First-principles data

S2 Se1 Sn1 Te1 Zr1 (Pc, monoclinic) (2 + 2 superlattice) was studied in SevenNet-l3i5 (machine-learned potential), where its bulk modulus K equals 28 GPa. molybdenum monophosphide (P6₃/mmc, hexagonal) was studied in HSE06 hybrid DFT, where its E_f equals -0.68 eV/atom. Within PBEsol+DMFT, La1 Mn1 Rh2 Y1 (Pmmm, orthorhombic) (1 + 1 superlattice) is found to have a largest long-lived d-shell local moment in the paramagnetic state of 3.896 μB and a maximum instantaneous local moment of a d shell of 3.999 μB. Cu2 Hg1 S2 Sb1 Se2 (Fmm2, orthorhombic) (1 + 1 superlattice) was studied in r2SCAN meta-GGA, where its R at 589 nm equals 34.43 %, its refractive index n (λ = 589 nm) equals 3.223, its imaginary part of the refractive index at 589 nm equals 1.352, its refractive index n (λ = 193 nm) equals 1.921 and its imaginary part of the refractive index at 193 nm equals 1.843.